First-principles data

DFT (r2SCAN) predicts that rhombohedral BiAg3S3 [#161] has a heat of formation of -0.22 eV per atom.
r2SCAN+U predicts that Sr3Mn2O6 [R-3m] has a heat of formation of -2.44 eV per atom.
DFT (r2SCAN) gives monoclinic V2Si2O7 [#12] a heat of formation of -2.80 eV per atom.
r2SCAN+rVV10 gives Ac2PbBiSb3 [P-4m2] a heat of formation of -0.80 eV per atom.
r2SCAN+rVV10 predicts that orthorhombic BaZnOS (barium zinc oxysulfide) [#63] has a heat of formation of -2.10 eV per atom.
r2SCAN+U predicts that monoclinic MnNiLi2O4 [#13] has a heat of formation of -1.92 eV per atom.
r2SCAN+rVV10 gives Tl2PdI5Cl [Pc] a heat of formation of -0.52 eV per atom.
DFT (r2SCAN) predicts that rhombohedral Fe2Ni3LiO8 [#166] has a heat of formation of -1.43 eV per atom.
r2SCAN+rVV10 gives orthorhombic TlPbI3 (thallium lead triiodide) [#63] a heat of formation of -0.73 eV per atom.
r2SCAN+U predicts that monoclinic Fe3GeO6 [#9] has a heat of formation of -1.69 eV per atom.
DFT-PBE gives LaNdAsTe [P21/m] a heat of formation of -1.59 eV per atom.
DFT-PBE predicts that orthorhombic ZrCuCsSe3 [#63] has a heat of formation of -1.15 eV per atom.
In experiments on WOCl2 (phase not stated), the formation enthalpy is -648 kJ/mol (298 K). r2SCAN+U gives WOCl2 [P42/mcm] a heat of formation of -1.36 eV per atom.
DFT-PBE gives Rb2Sn2O3 [R-3m] a heat of formation of -1.41 eV per atom.
r2SCAN+rVV10 predicts that triclinic MoV2O8 [#1] has a heat of formation of -2.30 eV per atom.
r2SCAN+U gives monoclinic MoLiP2O7 [#5] a heat of formation of -2.45 eV per atom.